First-principles data

Within r2SCAN meta-GGA, the Sc-Pd-Ga compound Sc4Pd7Ga6 (Im-3m) is found to have a wavelength of the reflectance dip of 420 nm and a minimum reflectance of the dip of 39 %.
SrMg2SnGe (strontium magnesium tin germanide) (I4mm) was studied in r2SCAN meta-GGA, where its wavelength of the reflectance dip equals 410 nm and its minimum reflectance of the dip equals 46 %.
Within r2SCAN+rVV10, Y4AgTe3 (yttrium silver telluride) (Cmmm) is found to have a wavelength of the reflectance dip of 390 nm and a minimum reflectance of the dip of 25 %.
the Ba-Sc-Bi compound Ba3Sc2Bi4 (C2/m) was studied in r2SCAN+rVV10, where its wavelength of the reflectance dip equals 480 nm and its minimum reflectance of the dip equals 33 %.